Simulation summary

EAM (force field) predicts that elemental sodium (P6_3/mmc) has an energy relative to the body-centred cubic (bcc) structure of -3.23 meV per atom.
PET-OMat-S (machine-learned potential) gives 9R Li (R-3m) an energy relative to the body-centred cubic (bcc) structure of -0.33 meV per atom.
PET-MAD-S 1.6 (machine-learned potential) predicts that hcp elemental potassium has an energy relative to the body-centred cubic (bcc) structure of 0.49 meV per atom.